DFT results

Ag_Mo in MoSi2(112) (tetragonal, Si-terminated, site depth 1.1 Å) was studied in rev-vdW-DF2 (remark: metastable, as a structure with a displaced host atom lies lower), where its height of Ag above the clean surface's top atoms equals -1.13 Å, its displacement of Ag from the lattice site equals 0.07 Å, its distance from Ag to the nearest Si equals 2.65 Å, its distance from Ag to the nearest Mo equals 3.19 Å, its Bader charge of Ag equals -0.35 e and its largest displacement of a host atom equals 0.44 Å.

Within rev-vdW-DF2, a single Ag-for-Si substitution 0.6 Å under the mixed Co–Si termination of CoSi(100) (Ag does not stay on-site when relaxed) is found to have a height of Ag above the clean surface's top atoms of 0.79 Å, a displacement of Ag from the lattice site of 1.44 Å, a distance from Ag to the nearest Co of 2.47 Å, a distance from Ag to the nearest Si of 2.68 Å, a Bader charge of Ag of -0.07 e and a largest displacement of a host atom of 0.13 Å.

Ag-doped stepped Ir(211) (one dopant atom on the Ir site 4.6 Å below the surface) was studied in rev-vdW-DF2, where its height of Ag above the clean surface's top atoms equals -4.58 Å, its displacement of Ag from the lattice site equals 0.01 Å, its distance from Ag to the nearest Ir equals 2.75 Å, its Bader charge of Ag equals 0.14 e and its largest displacement of a host atom equals 0.05 Å.

Within rev-vdW-DF2, a single Ag dopant replacing a host atom 4.6 Å under the Ru(10-10) surface is found to have a height of Ag above the clean surface's top atoms of -4.59 Å, a displacement of Ag from the lattice site of 0.00 Å, a distance from Ag to the nearest Ru of 2.70 Å, a Bader charge of Ag of -0.14 e and a largest displacement of a host atom of 0.06 Å.

Ag_W in WSi2(112) (tetragonal, Si-terminated, site depth 3.1 Å) was studied in rev-vdW-DF2, where its height of Ag above the clean surface's top atoms equals -3.20 Å, its displacement of Ag from the lattice site equals 0.06 Å, its distance from Ag to the nearest Si equals 2.60 Å, its Bader charge of Ag equals -0.32 e and its largest displacement of a host atom equals 0.34 Å.

a single Ag dopant replacing a host atom 3.7 Å under the Cu(110) surface was studied in rev-vdW-DF2, where its height of Ag above the clean surface's top atoms equals -3.68 Å, its displacement of Ag from the lattice site equals 0.06 Å, its distance from Ag to the nearest Cu equals 2.59 Å, its Bader charge of Ag equals -0.18 e and its largest displacement of a host atom equals 0.13 Å.